Calculated properties

We ran HSE on Ga₂CuAgSe₄ in #38 and found that its hole eff. mass (directional harmonic avg.) is 0.264 m_e. We ran GGA-PBEsol on Lu8O8H5F3 in R3m and found that its hole eff. mass (directional harmonic avg.) is 2.184 m_e, its polycrystalline shear modulus in the Voigt-Reuss-Hill approximation is 62.02 GPa, its modulus of elasticity (Hill average) is 161.5 GPa, its highest Γ-point phonon frequency of the simulation cell is 1092 cm-1, its energy relative to the composition-weighted average of LuOF and LuOH in their R3̄m forms is 12.31 meV atom⁻¹ and its Poisson's ratio (Voigt–Reuss–Hill average) is 0.302. We ran PBEsol+D3(BJ) on Rb2CaZn2Se4 in C2/m (remark: doubtful) and found that its hole eff. mass (directional harmonic avg.) is 0.800 m_e. When a sheet of W₂S₃Te in #12 (1 layer) is calculated with r2SCAN+D3(BJ) (remark: doubtful), the hole eff. mass (directional harmonic avg.) is 2.834 m_e. We ran GGA-PBEsol on K₃RbCl₈ in #1 (remark: doubtful) and found that its hole eff. mass (directional harmonic avg.) is 0.947 m_e. We ran GGA-PBEsol on Al₇BSb₈ in #44 (remark: doubtful: the gap is so narrow that the bands may be inverted) and found that its hole eff. mass (directional harmonic avg.) is 0.316 m_e. We ran AM05 on SnCs₂Br₄I₂ in #139 (remark: doubtful) and found that its hole eff. mass (directional harmonic avg.) is 1.137 m_e. When Ag4AlGa3Se8 in P1 is calculated with GGA-PBEsol, the hole eff. mass (directional harmonic avg.) is 0.193 m_e and the energy relative to the composition-weighted average of AgAlSe₂ and AgGaSe₂ in their Pna21 forms is 0.641 meV atom⁻¹.